Computed values

Boltzmann equation in r2SCAN+rVV10 gives HgCaSi (F-43m, #216) (temperature: 300) a r2SCAN+vdW average phonon linewidth-to-frequency ratio at room temperature of 2.8 % and a fraction of the phonon thermal conductivity carried by interband tunneling at room temperature (r2SCAN BTE) of 2.84 %.